DFT results

| Compound | Space group | Theory | Calculated band gap [eV] |
|---|---|---|---|
| InSSc₂ | R3̄m, no. 166 | DFT (r2SCAN) | 0.00 |
| Ge₈Mg₁₆P₃₂Sn₇Ti | I4̄, no. 82 | DD-r2SCANH with spin-orbit coupling | 1.93 |